DFT results

non-crystalline In-Ga oxide of metal composition In:Ga = 3:1, O atom (neighbours Ga at 1.94 Å (which has 5 O), In at 2.17 Å (6 O), In at 2.26 Å (5 O), In at 2.26 Å (5 O)), defect-free, melt-quenched sample 8, broadened by 1 eV, energy scale aligned to the experimental peak of ZnO
functional: LAK with a full core hole on r2SCAN geometries
remark: such values missed their lab check; a learned potential made the glass
O K-edge absorption threshold (taken at a cross-section of 0.25 Mb): 531.65 eV
O K-edge XAS intensity-weighted average energy (IWAE, 528–548 eV): 538.59 eV
location of the 1st of 4 maxima in the O K-edge absorption cross-section: 533.7 eV
O K-edge XAS peak position (peak 2 of 4): 537.5 eV
O K-edge XAS peak energy E_peak (3rd of 4): 540.3 eV
photon energy of the 4th of 4 absorption maxima at the oxygen K edge: 546.7 eV

non-crystalline In-Ga oxide of metal composition In:Ga = 2:1, O atom (neighbours Ga at 1.80 Å (which has 4 O), In at 2.05 Å (6 O), In at 2.11 Å (6 O)), lower-energy rearrangement of defect-free quenched sample 1, with a broadening of 1 eV, photon energies calibrated to the peak measured for ZnO
functional: r2SCAN with half a core hole
remark: such values missed their lab check; a learned potential made the glass
O K-edge absorption threshold (taken at a cross-section of 0.25 Mb): 531.70 eV
O K-edge XAS intensity-weighted average energy (IWAE, 528–548 eV): 539.06 eV
location of the 1st of 2 maxima in the O K-edge absorption cross-section: 534.3 eV
O K-edge XAS peak position (peak 2 of 2): 540.3 eV

In-Ga-Zn oxide (amorphous, 1:1:2 metal atomic ratio), O atom (neighbours Ga at 1.86 Å (which has 4 O), Zn at 1.94 Å (4 O), Zn at 2.01 Å (4 O), In at 2.32 Å (6 O)), defect-free, melt-quenched sample 7, broadened by 1 eV, energy scale aligned to the experimental peak of ZnO
functional: r2SCAN with half a core hole
remark: such values missed their lab check; a learned potential made the glass
O K-edge absorption threshold (taken at a cross-section of 0.25 Mb): 532.76 eV
O K-edge XAS intensity-weighted average energy (IWAE, 528–548 eV): 538.86 eV
location of the 1st of 2 maxima in the O K-edge absorption cross-section: 534.9 eV
O K-edge XAS peak position (peak 2 of 2): 538.0 eV

reduced-density amorphous InGaZnO4 (ρ = 5.53 g cm⁻³), O atom (of a hydroxyl; neighbours Ga at 1.91 Å (which has 4 O), In at 2.08 Å (5 O); H at 0.989 Å; 0.99 Å from the defect) at interstitial H (charge +1; as a hydroxyl; nearest metals Ga at 2.4 Å, Ga at 2.5 Å, In at 2.7 Å, Ga at 2.8 Å and In at 3.5 Å), 1 eV smearing, energy calibration from the experimental ZnO peak position
functional: r2SCAN with a full core hole
remark: such values missed their lab check; a learned potential made the glass
O K-edge absorption threshold (taken at a cross-section of 0.25 Mb): 533.14 eV
O K-edge XAS intensity-weighted average energy (IWAE, 528–548 eV): 539.62 eV
location of the 1st of 2 maxima in the O K-edge absorption cross-section: 536.4 eV
O K-edge XAS peak position (peak 2 of 2): 539.3 eV

amorphous Ga2O3, O atom (neighbours Ga at 1.75 Å (which has 3 O), Ga at 1.81 Å (4 O); 2.66 Å from the defect) at an O vacancy (charge +2; the missing O was bonded to 3 Ga; nearest metals Ga at 2.4 Å, Ga at 2.5 Å, Ga at 2.7 Å, Ga at 3.1 Å and Ga at 3.7 Å), 1 eV broadening, energy scale calibrated to ZnO's measured peak
functional: r2SCAN with a full core hole
remark: such values missed their lab check; a learned potential made the glass; includes a lasting rearrangement of the glass
O K-edge absorption threshold (taken at a cross-section of 0.25 Mb): 530.46 eV
O K-edge XAS intensity-weighted average energy (IWAE, 528–548 eV): 538.41 eV
location of the 1st of 4 maxima in the O K-edge absorption cross-section: 531.0 eV
O K-edge XAS peak position (peak 2 of 4): 533.1 eV
O K-edge XAS peak energy E_peak (3rd of 4): 537.8 eV
photon energy of the 4th of 4 absorption maxima at the oxygen K edge: 540.7 eV

non-crystalline Ga-Zn oxide of metal composition Ga:Zn = 5:1, O atom (neighbours Ga at 1.81 Å (which has 4 O), Ga at 1.93 Å (5 O), Ga at 1.95 Å (5 O)), defect-free, melt-quenched sample 2, broadened by 1 eV, energy scale aligned to the experimental peak of ZnO
functional: r2SCAN with half a core hole
remark: such values missed their lab check; a learned potential made the glass
O K-edge absorption threshold (taken at a cross-section of 0.25 Mb): 533.01 eV
O K-edge XAS intensity-weighted average energy (IWAE, 528–548 eV): 539.46 eV
location of the 1st of 4 maxima in the O K-edge absorption cross-section: 535.5 eV
O K-edge XAS peak position (peak 2 of 4): 537.9 eV
O K-edge XAS peak energy E_peak (3rd of 4): 540.6 eV
photon energy of the 4th of 4 absorption maxima at the oxygen K edge: 546.5 eV

amorphous In-Ga-Zn oxide (In:Ga:Zn = 1:3:6), O atom (neighbours Zn at 1.92 Å (which has 4 O), Zn at 1.97 Å (4 O), Ga at 2.03 Å (5 O), In at 2.23 Å (6 O)), defect-free, quenched sample 5, 1 eV broadening, energy scale calibrated to ZnO's measured peak
functional: r2SCAN with a full core hole
remark: such values missed their lab check; a learned potential made the glass
O K-edge absorption threshold (taken at a cross-section of 0.25 Mb): 532.31 eV
O K-edge XAS intensity-weighted average energy (IWAE, 528–548 eV): 538.62 eV
location of the 1st of 2 maxima in the O K-edge absorption cross-section: 534.5 eV
O K-edge XAS peak position (peak 2 of 2): 538.1 eV

non-crystalline Ga-Zn oxide of metal composition Ga:Zn = 1:5, O atom (neighbours Ga at 1.87 Å (which has 4 O), Zn at 2.00 Å (4 O), Zn at 2.06 Å (3 O), Zn at 2.08 Å (4 O)), defect-free, melt-quenched sample 1, broadened by 1 eV, energy scale aligned to the experimental peak of ZnO
functional: r2SCAN with a full core hole
remark: such values missed their lab check; a learned potential made the glass
O K-edge absorption threshold (taken at a cross-section of 0.25 Mb): 532.35 eV
O K-edge XAS intensity-weighted average energy (IWAE, 528–548 eV): 538.44 eV
photon energy hν of the single maximum in the O K-edge photoabsorption cross-section: 537.3 eV

In-Ga-Zn oxide (amorphous, 2:1:3 metal atomic ratio), O atom (neighbours Zn at 2.00 Å (which has 4 O), Zn at 2.02 Å (4 O), Zn at 2.07 Å (4 O), In at 2.12 Å (4 O); 2.32 Å from the defect) at an O vacancy (charge +2; the missing O was bonded to 2 In and 1 Zn; nearest metals Zn at 2.1 Å, In at 2.4 Å, In at 2.8 Å, Zn at 3.1 Å and Zn at 3.1 Å), 1 eV smearing, energy calibration from the experimental ZnO peak position
functional: r2SCAN with half a core hole
remark: such values missed their lab check; a learned potential made the glass; includes a lasting rearrangement of the glass
O K-edge absorption threshold (taken at a cross-section of 0.25 Mb): 531.67 eV
O K-edge XAS intensity-weighted average energy (IWAE, 528–548 eV): 538.29 eV
location of the 1st of 2 maxima in the O K-edge absorption cross-section: 535.0 eV
O K-edge XAS peak position (peak 2 of 2): 537.2 eV

amorphous In-Ga oxide (In:Ga = 1:5), O atom (of those within 4 Å) whose 1s level changes most at an O vacancy (charge 0)
functional: r2SCAN with half a core hole
remark: such values missed their lab check; a learned potential made the glass; some sites include a lasting rearrangement of the glass
32-site average of the O K-shell photoabsorption threshold Eth (0.25 Mb crossing, 1 eV smearing, calibrated to the experimental ZnO peak position): 532.08 eV
lowest site-resolved O K-edge NEXAFS onset (32 sites, threshold of 0.25 Mb, spectra broadened by 1 eV and calibrated to the experimental peak of ZnO): 531.11 eV
highest O K-edge XAS onset energy among 32 sites (at a cross section of 0.25 Mb, broadened by 1 eV, aligned to the experimental ZnO peak): 533.06 eV
SD (1σ) of the O K-edge XANES onset energy over 32 sites: 0.55 eV
O K-edge XAS onset energy averaged over the 4 sites coordinated by 2 Ga (at a cross section of 0.25 Mb, broadened by 1 eV, aligned to the experimental ZnO peak): 531.68 eV
O K-edge XAS onset energy averaged over the 15 sites coordinated by 3 Ga (at a cross section of 0.25 Mb, broadened by 1 eV, aligned to the experimental ZnO peak): 532.31 eV

In-Ga-Zn oxide (amorphous, 5:1:6 metal atomic ratio), O atom (neighbours Zn at 2.01 Å (which has 5 O), In at 2.13 Å (5 O), In at 2.15 Å (6 O), In at 2.55 Å (5 O)), defect-free, melt-quenched sample 6, broadened by 1 eV, energy scale aligned to the experimental peak of ZnO
functional: r2SCAN with half a core hole
remark: such values missed their lab check; a learned potential made the glass
O K-edge absorption threshold (taken at a cross-section of 0.25 Mb): 531.45 eV
O K-edge XAS intensity-weighted average energy (IWAE, 528–548 eV): 538.16 eV
location of the 1st of 3 maxima in the O K-edge absorption cross-section: 533.5 eV
O K-edge XAS peak position (peak 2 of 3): 537.0 eV
O K-edge XAS peak energy E_peak (3rd of 3): 539.4 eV

amorphous In-Ga-Zn oxide (In:Ga:Zn = 3:1:1), O atom (neighbours Zn at 1.87 Å (which has 4 O), Ga at 1.92 Å (6 O), In at 2.03 Å (6 O)), defect-free, quenched sample 8, 1 eV broadening, energy scale calibrated to ZnO's measured peak
functional: r2SCAN with a full core hole
remark: such values missed their lab check; a learned potential made the glass
O K-edge absorption threshold (taken at a cross-section of 0.25 Mb): 531.90 eV
O K-edge XAS intensity-weighted average energy (IWAE, 528–548 eV): 538.71 eV
location of the 1st of 4 maxima in the O K-edge absorption cross-section: 534.1 eV
O K-edge XAS peak position (peak 2 of 4): 537.2 eV
O K-edge XAS peak energy E_peak (3rd of 4): 539.5 eV
photon energy of the 4th of 4 absorption maxima at the oxygen K edge: 540.9 eV

In-Ga-Zn oxide (amorphous, 1:3:2 metal atomic ratio), O atom (of those within 4 Å) whose 1s level changes most at an O vacancy (charge +2)
functional: r2SCAN with a full core hole
remark: such values missed their lab check; a learned potential made the glass; some sites include a lasting rearrangement of the glass
33-site average of the O K-shell photoabsorption threshold Eth (0.25 Mb crossing, 1 eV smearing, calibrated to the experimental ZnO peak position): 532.16 eV
lowest site-resolved O K-edge NEXAFS onset (33 sites, threshold of 0.25 Mb, spectra broadened by 1 eV and calibrated to the experimental peak of ZnO): 531.20 eV
highest O K-edge XAS onset energy among 33 sites (at a cross section of 0.25 Mb, broadened by 1 eV, aligned to the experimental ZnO peak): 533.18 eV
SD (1σ) of the O K-edge XANES onset energy over 33 sites: 0.50 eV

amorphous In-Ga-Zn oxide (In:Ga:Zn = 2:3:1), O atom (neighbours Ga at 1.86 Å (which has 4 O), Zn at 1.91 Å (4 O), In at 2.11 Å (5 O)), defect-free, quenched sample 7, 1 eV broadening, energy scale calibrated to ZnO's measured peak
functional: LAK with a full core hole on r2SCAN geometries
remark: such values missed their lab check; a learned potential made the glass
O K-edge absorption threshold (taken at a cross-section of 0.25 Mb): 532.17 eV
O K-edge XAS intensity-weighted average energy (IWAE, 528–548 eV): 538.64 eV
location of the 1st of 3 maxima in the O K-edge absorption cross-section: 534.4 eV
O K-edge XAS peak position (peak 2 of 3): 536.9 eV
O K-edge XAS peak energy E_peak (3rd of 3): 546.6 eV

non-crystalline Ga-Zn oxide of metal composition Ga:Zn = 1:1, mean spectrum of 8 random O atoms, defect-free, melt-quenched sample 6, broadened by 1 eV, energy scale aligned to the experimental peak of ZnO
functional: LAK with a full core hole on r2SCAN geometries
remark: such values missed their lab check; a learned potential made the glass
O K-edge absorption threshold (taken at a cross-section of 0.25 Mb): 532.40 eV
O K-edge XAS intensity-weighted average energy (IWAE, 528–548 eV): 538.62 eV
photon energy hν of the single maximum in the O K-edge photoabsorption cross-section: 535.1 eV

amorphous In-Ga-Zn oxide (In:Ga:Zn = 10:1:1), O atom (of those within 4 Å) whose 1s level changes most at an O vacancy (charge 0)
functional: LAK with a full core hole on r2SCAN geometries
remark: such values missed their lab check; a learned potential made the glass; some sites may ionize in a larger cell; some sites aren't minima in HSE06; some sites include a lasting rearrangement of the glass
O K-edge XAS onset energy averaged over the 8 sites coordinated by 4 In (at a cross section of 0.25 Mb, broadened by 1 eV, aligned to the experimental ZnO peak): 531.11 eV
O K-edge NEXAFS centroid position (528 to 548 eV, broadened by 1 eV, energy axis calibrated on the experimental ZnO peak, mean of 26 absorbing sites): 538.23 eV
centroid energy Ec of the O K-edge X-ray absorption spectrum (integration window 528–548 eV, 1 eV broadening, measured ZnO peak as energy calibrant, smallest value for 26 sites): 537.96 eV
highest O K-edge XAS centroid among 26 sites (528–548 eV window, 1 eV broadening, aligned to the experimental peak of ZnO): 538.83 eV
1σ of the O K-edge XANES centroid (N = 26 sites): 0.23 eV
O K-edge XAS centroid (528–548 eV, 1 eV broadening, calibrated to the measured ZnO peak), averaged over the 4 sites bonded to 2 In and 1 Ga: 538.44 eV

non-crystalline In-Ga oxide of metal composition In:Ga = 1:1, hydroxyl's O at interstitial H (charge +1)
functional: LAK with a full core hole on r2SCAN geometries
remark: such values missed their lab check; a learned potential made the glass; some sites include a lasting rearrangement of the glass
32-site average of the O K-shell photoabsorption threshold Eth (0.25 Mb crossing, 1 eV smearing, calibrated to the experimental ZnO peak position): 533.45 eV
lowest site-resolved O K-edge NEXAFS onset (32 sites, threshold of 0.25 Mb, spectra broadened by 1 eV and calibrated to the experimental peak of ZnO): 532.39 eV
highest O K-edge XAS onset energy among 32 sites (at a cross section of 0.25 Mb, broadened by 1 eV, aligned to the experimental ZnO peak): 534.33 eV
SD (1σ) of the O K-edge XANES onset energy over 32 sites: 0.41 eV
O K-edge XAS onset energy averaged over the 5 sites coordinated by 2 In (at a cross section of 0.25 Mb, broadened by 1 eV, aligned to the experimental ZnO peak): 533.03 eV
average O K-edge NEXAFS onset energy (9 sites each bonded to 2 In and 1 Ga, 0.25 Mb cross-section criterion, 1 eV broadening, aligned using the experimental ZnO peak): 533.67 eV

In-Ga-Zn oxide (amorphous, 1:4:1 metal atomic ratio), O atom (neighbours Ga at 1.85 Å (which has 4 O), Ga at 1.86 Å (4 O), Ga at 1.97 Å (5 O)), defect-free, melt-quenched sample 2, broadened by 1 eV, energy scale aligned to the experimental peak of ZnO
functional: r2SCAN with half a core hole
remark: such values missed their lab check; a learned potential made the glass
O K-edge absorption threshold (taken at a cross-section of 0.25 Mb): 532.44 eV
O K-edge XAS intensity-weighted average energy (IWAE, 528–548 eV): 539.40 eV
location of the 1st of 3 maxima in the O K-edge absorption cross-section: 535.1 eV
O K-edge XAS peak position (peak 2 of 3): 539.0 eV
O K-edge XAS peak energy E_peak (3rd of 3): 541.1 eV

non-crystalline In-Zn oxide of metal composition In:Zn = 1:1, O atom (neighbours Zn at 1.93 Å (which has 4 O), In at 2.06 Å (5 O), In at 2.19 Å (6 O), In at 2.52 Å (5 O)), lower-energy rearrangement of defect-free quenched sample 6, with a broadening of 1 eV, photon energies calibrated to the peak measured for ZnO
functional: LAK with a full core hole on r2SCAN geometries
remark: such values missed their lab check; a learned potential made the glass
O K-edge absorption threshold (taken at a cross-section of 0.25 Mb): 530.76 eV
O K-edge XAS intensity-weighted average energy (IWAE, 528–548 eV): 538.28 eV
location of the 1st of 4 maxima in the O K-edge absorption cross-section: 532.4 eV
O K-edge XAS peak position (peak 2 of 4): 534.0 eV
O K-edge XAS peak energy E_peak (3rd of 4): 538.8 eV
photon energy of the 4th of 4 absorption maxima at the oxygen K edge: 545.0 eV

In-Ga-Zn oxide (amorphous, 3:2:1 metal atomic ratio), O atom (neighbours Ga at 1.84 Å (which has 4 O), Zn at 1.89 Å (5 O), In at 2.00 Å (5 O)), defect-free, melt-quenched sample 1, broadened by 1 eV, energy scale aligned to the experimental peak of ZnO
functional: LAK with a full core hole on r2SCAN geometries
remark: such values missed their lab check; a learned potential made the glass
O K-edge absorption threshold (taken at a cross-section of 0.25 Mb): 532.18 eV
O K-edge XAS intensity-weighted average energy (IWAE, 528–548 eV): 538.71 eV
location of the 1st of 4 maxima in the O K-edge absorption cross-section: 534.3 eV
O K-edge XAS peak position (peak 2 of 4): 536.8 eV
O K-edge XAS peak energy E_peak (3rd of 4): 542.5 eV
photon energy of the 4th of 4 absorption maxima at the oxygen K edge: 544.4 eV

amorphous In-Zn oxide (In:Zn = 1:5), O atom (neighbours Zn at 1.93 Å (which has 4 O), Zn at 1.97 Å (4 O), In at 2.08 Å (5 O)), defect-free, quenched sample 1, 1 eV broadening, energy scale calibrated to ZnO's measured peak
functional: r2SCAN with half a core hole
remark: such values missed their lab check; a learned potential made the glass
O K-edge absorption threshold (taken at a cross-section of 0.25 Mb): 530.97 eV
O K-edge XAS intensity-weighted average energy (IWAE, 528–548 eV): 538.46 eV
location of the 1st of 2 maxima in the O K-edge absorption cross-section: 534.9 eV
O K-edge XAS peak position (peak 2 of 2): 546.9 eV

amorphous In-Zn oxide (In:Zn = 1:2), O atom (neighbours Zn at 1.96 Å (which has 4 O), Zn at 1.98 Å (4 O), Zn at 1.99 Å (4 O), In at 2.09 Å (5 O)), defect-free, quenched sample 4, 1 eV broadening, energy scale calibrated to ZnO's measured peak
functional: r2SCAN with a full core hole
remark: such values missed their lab check; a learned potential made the glass
O K-edge absorption threshold (taken at a cross-section of 0.25 Mb): 532.01 eV
O K-edge XAS intensity-weighted average energy (IWAE, 528–548 eV): 538.65 eV
location of the 1st of 3 maxima in the O K-edge absorption cross-section: 535.1 eV
O K-edge XAS peak position (peak 2 of 3): 537.7 eV
O K-edge XAS peak energy E_peak (3rd of 3): 540.0 eV

amorphous In-Ga-Zn oxide (In:Ga:Zn = 2:2:1), mean spectrum of 8 random O atoms, defect-free, quenched sample 7, 1 eV broadening, energy scale calibrated to ZnO's measured peak
functional: r2SCAN with a full core hole
remark: such values missed their lab check; a learned potential made the glass
O K-edge absorption threshold (taken at a cross-section of 0.25 Mb): 532.21 eV
O K-edge XAS intensity-weighted average energy (IWAE, 528–548 eV): 538.58 eV
location of the 1st of 2 maxima in the O K-edge absorption cross-section: 534.4 eV
O K-edge XAS peak position (peak 2 of 2): 537.2 eV

non-crystalline In2O3, O atom (neighbours In at 2.07 Å (which has 6 O), In at 2.16 Å (6 O), In at 2.19 Å (6 O), In at 2.28 Å (7 O)), defect-free, melt-quenched sample 6, broadened by 1 eV, energy scale aligned to the experimental peak of ZnO
functional: LAK with a full core hole on r2SCAN geometries
remark: such values missed their lab check; a learned potential made the glass
O K-edge absorption threshold (taken at a cross-section of 0.25 Mb): 532.05 eV
O K-edge XAS intensity-weighted average energy (IWAE, 528–548 eV): 538.27 eV
location of the 1st of 2 maxima in the O K-edge absorption cross-section: 533.8 eV
O K-edge XAS peak position (peak 2 of 2): 539.2 eV